Calculated properties

optB88-vdW//rev-vdW-DF2 run on elementary step SiH3N(CH3)2* → N(CH3)2* + SiH3* over the Si termination of TaSi2(10-12) in the presence of preadsorbed iodine (6.5 atoms/nm²), supercell area of 1.53 nm² (remark: the same calculation in rev-vdW-DF2 missed its lab check on clean surfaces' barriers; the surface itself rearranges; the layer rearranges into a higher form than its reference, and a lower one may exist; the search may have missed a lower arrangement of the layer) finished: E_TS − E(gas-phase reactant) = 2.62 eV
PBEsol on HSE06 geometries run on wurtzite GaN (space group P63mc), F on N's site next to Zn on Ga's site, charge 0, spin 1/2, about C1 symmetry, nucleus: N with 4 Ga at 1.94 to 1.96 Å, 1.96 Å from the atom with the most spin, the lower in isotropic coupling's size of 2 such (remark: this charge is never the stable one) finished: ¹⁴N isotropic hyperfine coupling constant = 24.4 MHz, dipolar hyperfine coupling T of ¹⁴N (A∥ = A_iso + 2T) = 2.37 MHz, ¹⁴N nuclear quadrupole coupling constant = -0.23 MHz, net unpaired spin inside the atomic Voronoi polyhedron = 0.056 electrons
GGA-PBEsol run on surface-hydroxylated α-Al2O3(0001) with bridge-bonded OH at an areal density of 15.3 nm⁻², band of the bend of OH bonded to two Al (the higher in wavenumber of 2 such; one mode per cell) at the reacting site after the step O-H* + Ru(EtCp)2 → O-Ru(EtCp)* + EtCpH, 1.4 nm² surface cell (remark: not checked against measurements; the product may have lower forms; less sure, as it couples to atoms that were held; rough, from few k-points) finished: total in-plane IR intensity per cell (both components added) = 290 km/mol
HISS run on GaP, Rh_Ga center, overall spin moment 1 μB when the defect charge is +1, 0 μB when it is 0 (remark: the spin is unsure; this method missed its lab check) finished: (+/0) level relative to the valence band maximum = 0.58 eV, (+/0) level's depth below the conduction band minimum = 1.97 eV
r²SCAN run on amorphous 3:2:1 indium-gallium-zinc oxide, O atom (bonded to 1 Ga and 3 Zn; 3.34 Å from the defect) at an O vacancy (charge +2; the missing O was bonded to 1 In and 2 Ga; nearest metals Ga at 1.7 Å, In at 2.3 Å, Ga at 2.9 Å, Ga at 3.0 Å and In at 3.5 Å) (remark: such values missed their lab check; a learned potential made the glass) finished: oxygen-17 quadrupolar coupling C_Q = 3.79 MHz, electric field gradient asymmetry parameter = 0.46
GGA-PBEsol run on hydroxylated α-cristobalite SiO2(101) (single silanols, 4.9 OH/nm²), band of the Si-O stretch of OH bonded to Si (mixed with the motion of the slab's own bonds; 2 modes per cell) at the reacting site before the step O-HfI3* + H2S → O-HfI2(SH)* + HI (earlier: HfI4 binds at O-H and loses I as HI), 1.6 nm² surface cell (remark: not checked against measurements) finished: infrared intensity per cell for polarization perpendicular to the surface = 16 km/mol
HSE run on ZrHfO4 (space group Pc), Cr_Hf center, polar orthorhombic phase, Hf and Zr in alternate (001) planes, charge 0, spin 1, about C1 symmetry, nucleus: O with 1 Cr at 1.79 Å, 1 Hf at 2.32 Å and 1 Zr at 2.32 Å, 1.79 Å from the atom with the most spin finished: site-projected net spin of p character (PAW sphere) = -0.064 electrons
optB88-vdW//rev-vdW-DF2 run on elementary step Ni(CO)4* → Ni(CO)3* + CO* on NiAl(110) (Al/Ni termination) precovered with 4.3 C2H5 per nm², supercell area of 0.94 nm² (remark: the same calculation in rev-vdW-DF2 missed its lab check on clean surfaces' barriers; the layer rearranges into a higher form than its reference, and a lower one may exist) finished: E_a from the adsorbed reactant = 0.13 eV